DFT results

According to r²SCAN, a Ti_Mg center in B1 magnesium oxide (lowest formation energy configuration for each q) (remark: not checked against measurements) has a transition level above valence band (+1/0) of 4.23 eV, a pressure coefficient of the transition level's height above the valence band (+1/0) of 9 meV/GPa and a pressure coefficient of the transition level's depth below the conduction band (+1/0) of 52 meV/GPa.

At the transition-state theory on optB88-vdW//r²SCAN+rVV10 (no better than guessing on published processes) level, the initial uptake of methoxo(methyl)bis(methylcyclopentadienyl)hafnium with no inhibitor on bare Cu(111) versus amorphous SiO2 with 4.1 OH per nm² (precursor at 10 Pa) (remark: r2SCAN+rVV10 missed its lab check on sticking probabilities; first steps on ideal surfaces, not a film's selectivity; one patch of a glass that a learned potential made; the limits are for a further step that takes 1 s or no time; the reference surface relaxed to a lower form; the slab has a lower form; this approach missed its lab check on selectivity; uptake on Cu(111) may be too high) shows a lower limit of log10 of the uptake rate on Cu(111) over that on SiO2 (150 °C) of -10.3, a lower limit of log10 of the uptake rate on Cu(111) over that on SiO2 (250 °C) of -9.7, a lower limit of log10 of the uptake rate on Cu(111) over that on SiO2 (350 °C) of -9.2, a upper limit of log10 of the uptake rate on Cu(111) over that on SiO2 (150 °C) of -2.1, a upper limit of log10 of the uptake rate on Cu(111) over that on SiO2 (250 °C) of -3.1 and a upper limit of log10 of the uptake rate on Cu(111) over that on SiO2 (350 °C) of -3.6.

At the ωB97M-V//ωB97X-D3(BJ) level, the gas-phase protolysis Ru(EtCp)(dmpd) + N2H4 → Ru(NH2NH)(EtCp) + Hdmpd (Hdmpd: 2,4-dimethyl-1,3-pentadiene, dmpd: 2,4-dimethylpentadienyl) (remark: this method missed its lab check on transition metals' reaction enthalpies) shows a reaction enthalpy at 298 K of 150.6 kJ/mol, a Gibbs energy of reaction at 100 °C and 1 bar of 127.4 kJ/mol, a Gibbs energy of reaction at 200 °C and 1 bar of 121.8 kJ/mol, a Gibbs energy of reaction at 300 °C and 1 bar of 116.4 kJ/mol and a Gibbs energy of reaction at 400 °C and 1 bar of 111.0 kJ/mol.

According to LC-ωPBE-D3(BJ)/SMD//B3LYP-D4 with no outer waters and a literature proton hydration energy, the aqueous-phase deprotonation step [W(OH)4(H2O)2] → [W(OH)5(H2O)]⁻ + H⁺ (remark: the same calculation in ωB97M-V/SMD missed its lab check; the method's mean absolute error on like measurements is 4.1 log units) has a pKa at 25 °C of 10.9.

According to r²SCAN, monoclinic ZrO2 (P21/c) with uncompensated O vacancies on 3.12% of O sites (fully relaxed Zr32O62 supercell) (remark: not checked against measurements) has a shortest edge of the pseudocubic cell of 5.150 Å, a middle edge of the pseudocubic cell of 5.225 Å and a longest edge of the pseudocubic cell of 5.319 Å.

At the HSE06 on r²SCAN+rVV10 geometries level, Mg-Ta codoped zincblende AlN with 4.17% and 2.08% of the cations replaced, respectively (stress-free, Al45Mg2TaN48 SQS supercell, one configuration) (remark: not checked against measurements) shows an energy relative to the wurtzite phase of 67.0 meV per formula unit.

At the PBE0-D3(BJ)//ωB97X-D3(BJ) level, the gas-phase dissociative electron attachment e⁻ + Mo(MeCp)(CO) → Mo(MeCp)⁻ + CO (remark: not checked against measurements; a ground state's spin is unsure) shows a thermochemical threshold energy at 0 K of 1.48 eV.

At the ωB97M-V without VV10//ωB97X-D3(BJ) level, gaseous Ru(chd) (name: (1,3-cyclohexadiene)ruthenium) shows a dipole moment of 2.26 D.

According to PBEsol ΔSCF on r²SCAN geometries, a Zr_Al center in wurtzite aluminum nitride (P63mc) (charge +1, atom: Al with 4 N at 1.88 to 1.96 Å, 4.9 Å from the defect) (remark: such values missed their lab check, which had only other elements) has a core-level Al 2p binding-energy shift (relative to the perfect crystal) of 0.57 eV.

At the transition-state theory on PBE0-D3(BJ) level, the gas-phase reaction BMe2(NEt2) → BMe2(NHEt) + C2H4 (remark: not checked against measurements) shows a log10 of the high-pressure rate constant in s⁻¹ (200 °C) of -24.3, a log10 of the high-pressure rate constant in s⁻¹ (300 °C) of -17.7 and a log10 of the high-pressure rate constant in s⁻¹ (400 °C) of -13.0.

At the r²SCAN + one-dimensional multiphonon theory with HSE06 coupling level, a Si_i center in zinc-blende SiGe (F-43m) (atomically ordered alloy, net magnetization 1 μB/cell (q = +1), 0 μB/cell (q = 0)) (remark: one charge is never the lowest (negative U); one vibration describes it poorly; the carrier changes its orbital on the way; one charge would lose its carrier to a band; such values missed their lab check badly, and real capture can be far faster) shows a direct multiphonon capture cross-section at 300 K (hole capture at charge 0) of 1.4e-16 cm².

At the r²SCAN level, B at the Σ3 (112)[1-10] symmetric tilt grain boundary in bcc W (most stable site, one solute atom per 0.74 nm²) shows a shortest B-W distance from the solute of 2.08 Å, a Bader charge of the B solute of -1.30 e and a Voronoi volume of the B solute of 9.8 Å³.

According to r²SCAN+rVV10, Pt(MeCp)Me3 adsorbed on hydroxylated hexagonal La2O3(0001), with 10.0 OH per nm² (coverage 0.83 × 10¹⁴ cm⁻², molecular state) (remark: not checked against measurements; one of several forms of this termination; the surface is metastable, as it has a lower form) has an adsorption energy (negative if bound) of -0.83 eV.

According to HSE06 on r²SCAN+rVV10 geometries, Gd-doped polar orthorhombic ZrO2 (Pca2₁) with Gd on 12.5% of cation sites and charge-compensating vacancies on 3.12% of O sites (stress-free, Zr28Gd4O62 SQS supercell, one configuration) (remark: not checked against measurements; a more distorted form of the stress-free polar phase is lower; 4f levels left out) has a calculated band gap (counting any defect levels) of 5.01 eV.

At the r²SCAN+rVV10 level, a regular Hf-O bond near the interface of monoclinic HfO2(001) on amorphous SiO2 (0.3 Å into the monoclinic HfO2 from interface 1, total charge 0, reaction: Hf-O + HF → Hf-F + H-O) (remark: one path at one site in one model; the bonds that change differ from those named; not checked against measurements) shows a forward barrier of 0.25 eV, a reverse barrier of 0.37 eV and a reaction energy (final less initial state) of -0.12 eV.

According to RPA@PBEsol//r²SCAN+rVV10, adsorption of SiCl4 on Ta-terminated θ-TaN(0001) (bare) (coverage 1.12 × 10¹⁴ cm⁻², molecular state) (remark: not checked against measurements; the surface is metastable, as it has a lower form; at best metastable, as a reacted form is lower in r2SCAN+rVV10) has an adsorption energy (negative if bound) of -0.35 eV.

At the ωB97M-V//r²SCAN+rVV10 level, the reaction In* + 3 F* + TMEDA(g) → In vacancy + InF3(TMEDA)(g) (TMEDA = tetramethylethylenediamine) at a top In atom (originally bonded to 3 O and 3 F) on fluorinated In2O3(111) surface of the bixbyite phase at a F coverage of 3.4 nm⁻² (1.78 nm² supercell) (remark: not checked against measurements) shows an overall reaction energy per atom removed of 4.20 eV.

At the B2GP-PLYP-D3(BJ)//ωB97X-D3(BJ) level, the gas-phase dissociation ZnEt(SMe) → ZnEt + SMe (remark: not checked against measurements) shows a bond dissociation energy at 0 K of 3.28 eV.

At the LAK + defect scattering theory level, Re on Al's site in RuAl (Pm-3m) (remark: not checked against measurements) shows a residual resistivity in the dilute limit of 5.31 μΩ cm per at.%.

At the r²SCAN level, an O atom (bonded to 2 In and 2 Zn; 3.13 Å from the defect) at an O vacancy (charge +2; the missing O was bonded to 4 In; nearest metals In at 2.2 Å, In at 2.5 Å, In at 2.6 Å, In at 2.6 Å and Zn at 2.9 Å) in amorphous indium-zinc oxide (1:3 In:Zn) (remark: such values missed their lab check; a learned potential made the glass) shows a quadrupole coupling C_Q of ¹⁷O of 2.67 MHz and a field-gradient asymmetry η of 0.74.

According to optB88-vdW//rev-vdW-DF2, the reaction Si2H6* → SiH3SiH2* + H* on Mo(110) precovered with 7.1 F per nm² (1.12 nm² cell) (remark: not checked against measurements; the layer rearranges into a higher form than its reference, and a lower one may exist; an adsorbate has partly split; an adsorbed state may be short-lived; it may split as it lands) has a reaction energy (each species adsorbed separately) of -1.02 eV.

According to transition-state theory on optB88-vdW//r²SCAN+rVV10, the reaction RuCp2 → Ru(C5H5)* + C5H5* (RuCp2 = bis(cyclopentadienyl)ruthenium) on (2×2) oxygen-covered Ru(0001) surface (¼ ML in threefold hcp sites) (at a gas pressure of 10 Pa, in a 1.01 nm² simulation cell) (remark: r2SCAN+rVV10 missed its lab check on sticking probabilities; the saddle covers only part of the step; with estimated vibrations) has a log10 of the rate constant of the reaction from the adsorbed state in s⁻¹ (250 °C) of 4.7.

At the ωB97M-V//ωB97X-D3(BJ) level, the gas-phase dissociative ionization e⁻ + Cr(acac)2 → Cr(acac)⁺ + acac + 2 e⁻ (acac: acetylacetonato) (remark: not checked against measurements) shows a thermochemical threshold energy at 0 K of 10.94 eV.

According to transition-state theory on optB88-vdW//r²SCAN+rVV10, trimethoxy(propyl)silane adsorbed on amorphous Ta2O5 surface bearing 4.7 OH groups per nm² (at a gas pressure of 10 Pa, in a 1.27 nm² simulation cell) (remark: not checked against measurements; one patch of a glass that a learned potential made; the slab has a lower form) has a log10 of the equilibrium fractional coverage by the intact molecule, ignoring reactions (250 °C) of -2.0.